First-principles data

Q: What does DFT (LDA) give for ordered Hf0.5Zr0.5O2 [P-4m2, tetragonal]?
A: The calculated direct gap Eg,dir is 4.182 eV.

Task: estimate the DFT (PBEsol) result for Ca2MgH4P2O10 [P-1].
Answer: calculated direct gap Eg,dir 5.654 eV

Q: What does HSE06@PBE give for CdSnO2 [P4mm]?
A: The calculated direct gap Eg,dir is 1.459 eV.

Q: What does HSE06@PBE give for BaPbZr2O6 [Pmm2, orthorhombic]?
A: The calculated direct gap Eg,dir is 4.910 eV.